DFT results

Calculations on a Si atom (bonded to 1 O at 1.66 Å and 3 Si at 2.34 to 2.39 Å; 2.4 Å from the defect's centre; 3.5 Å into the Si from the interface) at a Si vacancy (charge +2; 2.1 Å into the Si from the interface) in a stack of SiO2 on Si(001) under 1.5% biaxial tension with HSE06 hybrid DFT (remark: one small model of the interface; atoms move off their sites) yield a silicon partial atomic charge (IAO scheme, ground state) of 0.57 e.
Calculations on a Si atom (bonded to 3 C at 1.84 to 1.87 Å and 1 O at 1.85 Å; bonded to the added O; 3.3 Å into the 4H-SiC from the interface at the Si face (0001) of 4H-SiC) at a regular C-C bond with added O (charge +2; 0.9 Å into the 4H-SiC from the interface at the Si face (0001) of 4H-SiC) in a stack of model 4 of the polar SiO2/4H-SiC interfaces with HSE06 hybrid DFT (remark: one small model of the interface; atoms move off their sites; the passivant doesn't stay bonded at the defect; a bond of the stack has broken; the named bond stays whole, and another breaks) yield a silicon partial atomic charge (IAO scheme, ground state) of 1.21 e.
Calculations on a Si atom (bonded to 4 O at 1.61 to 1.62 Å; 4.5 Å into the amorphous SiO2 from the interface) in a stack of SiO2 on diamond(111) with HSE06 hybrid DFT (remark: one small model of the interface) yield a silicon partial atomic charge (IAO scheme, ground state) of 1.86 e.
With HSE06 hybrid DFT, we obtain for a Si atom (bonded to 3 O at 1.55 to 1.58 Å; 1.9 Å from the defect's centre; 5.2 Å into the amorphous SiO2 from the interface) at an O vacancy (charge +2; 5.8 Å into the amorphous SiO2 from the interface) in a stack of o-Hf0.5Zr0.5O2(100) on a-SiO2 (remark: one small model of the interface; the alloy is an ordered stand-in) a silicon partial atomic charge (IAO scheme, ground state) of 1.87 e.
With HSE06 hybrid DFT, we obtain for a Si atom (bonded to 3 N at 1.75 to 1.79 Å and 1 Si at 2.43 Å; 1.5 Å from the defect's centre; 0.5 Å into the amorphous Si3N4 from the interface) at an O vacancy (charge 0; 0.3 Å into the amorphous Si3N4 from the interface) in a stack of Si3N4 with an overlayer of SiO2 (remark: one small model of the interface) a silicon partial atomic charge (IAO scheme, ground state) of 1.07 e.
With HSE06 hybrid DFT, we obtain for a Si atom (bonded to 4 O at 1.58 to 1.77 Å; 2.4 Å from the defect's centre; 5.3 Å into the amorphous SiO2 from the other interface) at interstitial H (charge +1; 5.7 Å into the amorphous SiO2 from the interface) in a stack of a-HfO2-coated a-SiO2 (remark: one small model of the interface) a silicon partial atomic charge (IAO scheme, ground state) of 1.85 e.
With HSE06 hybrid DFT, we obtain for a Si atom (bonded to 4 O at 1.59 to 1.69 Å; 2.5 Å from the defect's centre; 0.9 Å into the amorphous SiO2 from the SiO2/Hf0.5Zr0.5O2 interface nearest the channel's lower face) at interstitial H (charge -1; 1.6 Å into the amorphous Hf0.5Zr0.5O2 from the SiO2/Hf0.5Zr0.5O2 interface nearest the channel's lower face) in a stack of Hf0.5Zr0.5O2/SiO2 on Si(001) (remark: one small model of the interface; includes a wider rearrangement of the stack) a silicon partial atomic charge (IAO scheme, ground state) of 1.76 e.
Calculations on a Si atom (bonded to 3 O at 1.59 to 1.60 Å and 1 F at 1.61 Å; bonded to the added F; 3.4 Å into the amorphous SiO2 from the interface) at an O vacancy with added 2 F (charge 0; 1.8 Å into the amorphous SiO2 from the interface) in a stack of a-SiO2-coated a-InGaZnO4 (model structure 2) with HSE06 hybrid DFT (remark: one small model of the interface) yield a silicon partial atomic charge (IAO scheme, ground state) of 1.89 e.